Sn$_{2}$S$_{3}$Se, Sb$_\text{Sn}$ (next to 5 S and 1 Se) in a sheet, substituted fraction x = 1/12; DFT (LDA); work function: 5.72 eV
PbSnSTe [R3m]; DFT-PBEsol; lattice constant a: 4.306 Å; lattice constant c: 21.21 Å